When a surface Si atom (bonded to 3 Si, and to N of the adsorbate; 1.4 Å below the adsorbate-free surface's top heavy atom) beside reacted Sn(NMe2)4 (split into C6H18FN3Sn (with F from the slab, with no bond to the surface) and C2H6N (on Si)) on fluorine-passivated Si(100)-2×1 surface with a single F on every dimer atom (coverage 0.85 per nm²) is calculated with r2SCAN+rVV10 (remark: other products may be lower), the lower end of the Si–Si bond-length range is 2.37 Å, the upper end of the Si–Si bond-length range is 2.41 Å and the r(Si_surf–N_ads) is 1.72 Å.